Simulation summary

* gaseous BF3, name: boron trifluoride: ωB97X-D3(BJ) harmonic frequency 1 of 6 (lowest to highest) 470 1/cm, harmonic frequency 2 of 6 (lowest to highest) 473 1/cm, harmonic frequency 3 of 6 (lowest to highest) 689 1/cm, harmonic frequency 4 of 6 (lowest to highest) 888 1/cm, harmonic frequency 5 of 6 (lowest to highest) 1470 1/cm, harmonic frequency 6 of 6 (lowest to highest) 1472 1/cm
* Pca2₁ HfO2 with 6.25% Sr on cation sites and compensating vacancies on 3.12% of O sites, dopants filling adjacent cation planes perpendicular to the b axis in turn, stress-free, Hf30Sr2O62 cell, uniform polarization reversal with the polar and spacer layers swapping roles: r²SCAN+rVV10 cell volume per cation at the saddle point 33.79 Å^3, calculated energy gap (at the transition state) 3.94 eV